First-principles data

Au₂AgInSn (P6̄m2) was studied in MACE-MPA-0 (machine-learned potential), where its energy of formation equals -0.13 eV per atom.
TiAl (P6̄m2) was studied in GGA-PBE, where its density of states within about 0.2 eV of the Fermi level equals 1.283 states/eV per atom and its mean Fermi velocity equals 2.897 10⁵ m/s.